{"formula": "InAl3As4", "sg": "P-43m", "case": "interstitial N, an ordered alloy", "xc": "HSE06", "distance from the N atom to its nearest neighbour, Al (charge +1) [Å]": 1.78, "distance from the N atom to its nearest neighbour, As (charge 0) [Å]": 1.83, "distance from the N atom to its nearest neighbour, Al (charge -1) [Å]": 1.79, "distance from the N atom to its nearest neighbour, Al (charge -3) [Å]": 1.86}